Calculated properties

crystal; space group; system; functional; remark; result
SrCu2Sn; R-3m; -; PBEsol; -; enthalpy of formation -0.26 eV/atom
calcium ruthenium silver oxide (Ca2RuAgO6); R3, No. 146; neutral Ca vacancy (site 2 of 2), calculated in a cell of 40 atoms; MS1; -; "net μ_spin per cell 2 μB; largest on-site spin moment 0.954 μB"
cadmium tin telluride (CdSn2Te3); I4/mmm, No. 139; (100) surface plane, 4.4 Å thick film; WC; -; calculated energy band gap 0.83 eV
barium calcium zinc germanide (BaCaZn2Ge2); P-3m1, No. 164; -; r²SCAN; -; "length of lattice vector a 4.347 Å; unit cell dimension c 8.955 Å"
lanthanum rhodium gold antimonide (La2Rh3AuSb4); P-4m2, No. 115; neutral antisite Au on the Sb sublattice (site 3 of 3), 30-atom supercell, elemental reference states; r²SCAN+SOC; doubtful: it includes the strain energy of another functional's geometry; formation enthalpy 1.51 eV
ordered RhAs0.5Sb0.5; P21/c, No. 14; -; HSE06; -; average DOS within approximately ±0.4 eV of the Fermi level 0.346 states/eV per atom
Cs2ZnSnSe4; I-42m; -; PET-OMat-S (machine-learned potential); -; bulk modulus K 17 GPa
calcium yttrium selenide (CaY2Se4); Imma, No. 74; (110) surface plane, 8.7 Å thick film; PBEsol; -; CBM depth below vacuum 3.67 eV